Q: What does r2SCAN give for AgCu₆Ga₆ (space group Immm)?
A: The interband ε2 (0.5 eV) is 119, the interband ε2 (0.75 eV) is 92, the interband ε2 (1 eV) is 72, the interband ε2 (1.25 eV) is 61, the interband ε2 (1.5 eV) is 41 and the interband ε2 (2 eV) is 27.

Task: estimate the r2SCAN result for AgBaCaZn (space group F4̄3m).
Answer: interband ε2 (0.5 eV) 66, interband ε2 (0.75 eV) 45, interband ε2 (1 eV) 18, interband ε2 (1.25 eV) 9.6, interband ε2 (1.5 eV) 7.5 and interband ε2 (2 eV) 7.7

Task: estimate the r2SCAN result for Zr2Rh2Ag (space group P4/mbm).
Answer: interband ε2 (3 eV) 16 and interband ε2 (5 eV) 12

Task: estimate the r2SCAN result for NaZn13-type Cu₁₃La.
Answer: interband ε2 (0.5 eV) 128, interband ε2 (0.75 eV) 59, interband ε2 (1 eV) 31, interband ε2 (1.25 eV) 22, interband ε2 (1.5 eV) 17 and interband ε2 (2 eV) 11

Q: What does r2SCAN give for SrZn (space group Pm3̄m)?
A: The interband ε2 (0.5 eV) is 57, the interband ε2 (0.75 eV) is 48, the interband ε2 (1 eV) is 17, the interband ε2 (1.25 eV) is 9.6, the interband ε2 (1.5 eV) is 7.9 and the interband ε2 (2 eV) is 11.

Task: estimate the r2SCAN result for CHf₂Zn (space group R3̄m).
Answer: interband ε2 (0.5 eV) 13, interband ε2 (0.75 eV) 17, interband ε2 (1 eV) 25, interband ε2 (1.25 eV) 29, interband ε2 (1.5 eV) 33 and interband ε2 (2 eV) 11

Task: estimate the r2SCAN result for Al₃ErNi₂ (space group P6/mmm).
Answer: interband ε2 (3 eV) 12 and interband ε2 (5 eV) 8.4

Q: What does r2SCAN give for Cu₁₅MgZn₄ (space group P4/mmm)?
A: The interband ε2 (0.5 eV) is 33, the interband ε2 (0.75 eV) is 10, the interband ε2 (1 eV) is 4.9, the interband ε2 (1.25 eV) is 3.0, the interband ε2 (1.5 eV) is 2.2 and the interband ε2 (2 eV) is 3.3.